Calculated properties

1. wurtzite cadmium selenide in No. 186, sheared by +4.5% between the [0001] and [11-20] axes: EV93 reciprocal of the direction-averaged inverse hole effective mass 0.338 m_0; vs experiment: unstrained CdSe (P63mc): hole mass 0.6 m_e (density-of-states)
2. KAlSeS in No. 1: GGA-PBEsol effective mass of electrons 0.29 m_0
3. BePb4S3Se2 in I4/mmm: r²SCAN calculated electronic band gap 1.08 eV
4. intermetallic Zr4AuIn3 in No. 123: GGA-PBEsol mean density of states in a window of roughly ±0.2 eV centred on EF 0.645 states/eV per atom, G_VRH 52.99 GPa, polycrystalline Young's modulus (Hill) 137.2 GPa, elastic constant C11 164.0 GPa, elastic constant C12 71.67 GPa, elastic constant C13 93.17 GPa